Compound & Symmetry & System & Functional & Average outward displacement of the defect's nearest neighbors [Å] & Largest displacement of a host atom [Å] \\
\hline
tetragonal Ga$_{3}$As$_{2}$Sb & No. 115 & neutral antisite Ga on the As sublattice (site 1 of 3), supercell size: 24 atoms & DFT (r2SCAN) & -0.009 & 0.027 \\
orthorhombic In$_{5}$Al & No. 69 & neutral vacant In site (10-fold site), supercell size: 24 atoms & DFT (r2SCAN) & -0.144 & 0.226 \\